initially bare Al(110), after adsorbing 17.8 N per nm², reaction NH3(g) → N(surface) + 3/2 H2(g), 0.90 nm² cell by rev-vdW-DF2//r²SCAN+rVV10 (remark: r2SCAN+rVV10 missed its lab check; a rebuilt layer, which a real surface needn't reach) → mean energy of reaction for building up this coverage from zero -1.43 eV
copper (110) surface, bare before adsorption, with 22.3 × 10¹⁴ F atoms/cm² adsorbed, reaction HF(g) → F(surface) + 1/2 H2(g), in-plane supercell area: 0.72 nm2 by r²SCAN+rVV10 (remark: this method missed its lab check; a rebuilt layer, which a real surface needn't reach) → mean energy of reaction for building up this coverage from zero -0.15 eV
H-saturated Si(111) (one H bonded to each top Si atom) after 5.2 HCl per nm² have been adsorbed, reaction HCl(g) → HCl(surface, split or whole), in-plane supercell area: 1.15 nm2 by (RPA+rSE)@PBEsol//r²SCAN+rVV10 (remark: r2SCAN+rVV10 missed its lab check on metals; a rebuilt layer, which a real surface needn't reach) → mean energy of reaction for building up this coverage from zero -0.73 eV
molybdenum (100) surface, bare before adsorption, with 10.1 × 10¹⁴ F atoms/cm² adsorbed, reaction 1/2 F2(g) → F(surface), in-plane supercell area: 0.79 nm2 by rev-vdW-DF2//r²SCAN+rVV10 (remark: r2SCAN+rVV10 missed its lab check; r2SCAN+rVV10's magnetism here may be an artefact) → mean energy of reaction for building up this coverage from zero -4.29 eV, avg. reaction energy, initial coverage 7.6 nm⁻², final coverage as stated -4.16 eV
H-covered bixbyite In$_2$O$_3$(111) (20.3 H/nm², initially bare), reaction 1/2 H2(g) → H(surface), in-plane supercell area: 1.78 nm2 by rev-vdW-DF2//r²SCAN+rVV10 (remark: not checked against measurements; a rebuilt layer, which a real surface needn't reach; electrons probably enter the slab's conduction band, so it's sensitive to the cell and method) → mean energy of reaction for building up this coverage from zero -0.05 eV, avg. reaction energy, initial coverage 13.5 nm⁻², final coverage as stated 0.10 eV
hydroxylated monoclinic HfO2(-111), with 2.3 terminal OH and 2.3 bridging OH per nm², after adsorbing 4.6 HF per nm², reaction HF(g) → HF(surface, split or whole), 1.31 nm² cell by RPA@PBEsol//r²SCAN+rVV10 (remark: not checked against measurements; a rebuilt layer, which a real surface needn't reach) → mean energy of reaction for building up this coverage from zero -1.63 eV
initially bare β-Si$_3$N$_4$(10$\bar{1}$0) surface after substitution of 3 F for each of 4.5 N atoms per nm², reaction N(surface) + 3 HF(g) → 3 F(surface) + NH3(g), in-plane supercell area: 1.32 nm2 by HSE06//r²SCAN+rVV10 (remark: not checked against measurements; a rebuilt layer, which a real surface needn't reach) → mean energy of reaction for building up this coverage from zero -5.65 eV, avg. reaction energy, initial coverage 3.0 nm⁻², final coverage as stated -4.75 eV
(0001)-oriented AlN with NH$_2$ (θ = 0.75) and NH$_3$ (θ = 0.25) on separate top Al atoms, after Br-for-NH$_2$ substitution at an areal density of 9.0 × 10¹⁴ cm⁻², reaction NH2(surface) + HBr(g) → Br(surface) + NH3(g), in-plane supercell area: 1.00 nm2 by rev-vdW-DF2//r²SCAN+rVV10 (remark: not checked against measurements; a rebuilt layer, which a real surface needn't reach; the polar slab has an unscreened field) → mean energy of reaction for building up this coverage from zero -0.40 eV, avg. reaction energy, initial coverage 6.0 nm⁻², final coverage as stated 0.03 eV
Si$_{0.5}$Ge$_{0.5}$(100)-(2×1):Cl surface (one Cl on each dimer atom) with 19.6 O per nm² then adsorbed, reaction O(g) → O(surface), in-plane supercell area: 1.23 nm2 by rev-vdW-DF2//r²SCAN+rVV10 (remark: r2SCAN+rVV10 missed its lab check on metals; a rebuilt layer, which a real surface needn't reach; one random arrangement of the alloy) → mean energy of reaction for building up this coverage from zero -6.84 eV
N adsorbed on clean Ge(100)-p(2×2) with tilted dimers, 3.1 atoms/nm², reaction N(g) → N(surface), in-plane supercell area: 1.28 nm2 by r²SCAN+rVV10 (remark: this method missed its lab check on metals; a rebuilt layer, which a real surface needn't reach) → mean energy of reaction for building up this coverage from zero -4.68 eV